Formula; System; Method; Remark; Piezoelectric constant d33 [pm/V]; Piezoelectric constant d31 [pm/V]; Piezoelectric constant d15 [pm/V]; Piezoelectric constant d33,f of a clamped film (along c) [pm/V]
(Mg, Ge)-codoped w-GaN with Mg on 16.7% and Ge on 16.7% of cation sites; stress-free, one quasi-random Ga32Mg8Ge8N48 cell, single domain; r2SCAN; the same calculation in r2SCAN+rVV10 missed its lab check; 3.2; -1.6; -3.1; 2.35
w-Al0.67Sc0.33N with 6.25% Si and 2.08% compensating vacancies on the cation sublattice; stress-free, one quasi-random Al28Sc16Si3N48 cell, single domain; HSE06; the same calculation in r2SCAN+rVV10 missed its lab check; 20.2; -7.0; -3.2; 11.67